| compound | space group | functional | remark | site magnetic moment (max.) [μ_B] | J_s [T] | magnitude of the spin polarisation of the Fermi-level density of states [%] | lowest energy among non-FM spin configurations, referenced to FM [meV per magnetic atom] |
|---|---|---|---|---|---|---|---|
| Fe7Ge4 | Cmcm | r2SCAN meta-GGA | the magnetic order is undecided | 2.80 | 1.03 | 60 | -1 |